- CoSeCl (C2/m, monoclinic): r2SCAN+rVV10 bulk modulus B_0 40 GPa
- CsK4H5 (C2/m): PET-OMAD-S+D3(BJ) (machine-learned potential) bulk modulus B_0 13 GPa
- SrRuSn3 (I4mm): PET-OMat-S (machine-learned potential) (remark: doubtful: the cell is unstable against strain in DFT) bulk modulus B_0 59 GPa
- CdZn4Se4Te (I-4m2): GGA-PBEsol bulk modulus B_0 59 GPa
- MnPdPtO6 (P312): r2SCAN+rVV10 bulk modulus B_0 86 GPa
- Ta-Zr-Ga-Bi compound Ta3Zr3GaBi2 (P-62m, hexagonal): MACE-MPA-0 (machine-learned potential) bulk modulus B_0 114 GPa
- Ga5AlN3Sb3 (Cm, monoclinic): GGA-PBEsol bulk modulus B_0 91 GPa
- Ca-Ni-In compound CaNi2In2 (P-1, triclinic): PET-OMat-S (machine-learned potential) bulk modulus B_0 65 GPa
- WRu3CoSi5 (tungsten ruthenium cobalt silicide) (P4mm, tetragonal): GGA-PBEsol bulk modulus B_0 258 GPa
- Fe4CoGa (P4/mmm): GGA-PBEsol bulk modulus B_0 187 GPa
- Ir-Rh-Pt compound Ir2Rh3Pt2 (C2/m, monoclinic): r²SCAN bulk modulus B_0 306 GPa
- Pb2SnSSe2 (P-3m1): GGA-PBEsol bulk modulus B_0 56 GPa